Computed values

BaMgHfSe4 [Pnma], (100) surface / r2SCAN meta-GGA / specific surface energy 0.56 J/m2